Calculated properties

one-shot HSE06 on r2SCAN+rVV10 orbitals and geometries gives I41/amd TiO2 (anatase) as a freestanding (101) slab 4 cation layers thick (2×1 cell, with 4 HF taken up on each face per 39 Å² cell) (remark: this method missed its lab check; some molecules are loosely bound and turn easily; sensitive to the arrangement of H; the k-mesh can miss a band edge) an ionization energy from the bulk VBM at the surface with the higher vacuum level of 9.50 eV and a bulk-referenced ionization potential on the side with the lower vacuum level of 9.04 eV.

r2SCAN+rVV10 gives a substrate-free ZrO2 film 8 cation layers thick, cut parallel to the (110) plane of the monoclinic P21/c crystal (in-plane lattice relaxed, with areas as cut, bare) (remark: the same calculation in HSE06 missed its lab check; the k-mesh can miss a band edge) an ionization energy from the bulk VBM averaged over both surfaces of 6.16 eV.

one-shot HSE06 on r2SCAN+rVV10 orbitals and geometries gives a free-standing (011) slab of polar orthorhombic (Pca21) HfO2 with 6 cation layers (polar axis c, with 1 × (F⁻ added on the positive face and O replaced by F on the negative face) per 37 Å² cell) (remark: not checked against measurements; the k-mesh can miss a band edge) an ionization potential E_vac − E_VBM at the positively polarized surface of 8.96 eV, an ionization potential (IP) of the negative polar face of 7.00 eV, an E_vac − E_CBM at the positive polar face of 3.41 eV, a χ (P⁻ surface) of 1.45 eV and a calculated band gap E_g (counting any surface states) of 5.55 eV.

r2SCAN+rVV10 predicts that a substrate-free Hf0.5Zr0.5O2 film 6 cation layers thick, cut parallel to the (100) plane of the monoclinic P21/c crystal (Hf and Zr in alternate planes, with 1 NH3 taken up on each face per 27 Å² cell) (remark: not checked against measurements; sensitive to the arrangement of H; the k-mesh can miss a band edge) has an ionisation potential averaged over the two faces of 5.50 eV, an electron affinity referenced to the mean vacuum level of the two surfaces of 1.51 eV and a calculated band gap E_g (counting any surface states) of 4.00 eV.

one-shot HSE06 on r2SCAN+rVV10 orbitals and geometries predicts that a substrate-free SnO2 film (tetragonal rutile, P42/mnm) with (110) orientation and 8 layers of cations (bare) (remark: this method missed its lab check; the k-mesh can miss a band edge) has an ionization energy from the bulk VBM averaged over both surfaces of 9.15 eV.

one-shot HSE06 on r2SCAN+rVV10 orbitals and geometries predicts that a freestanding (210)-oriented film of rocksalt MgO (Fm-3m, 5 cation layers thick) (bare) (remark: this method missed its lab check; the k-mesh can miss a band edge) has an ionization energy from the bulk VBM averaged over both surfaces of 6.12 eV.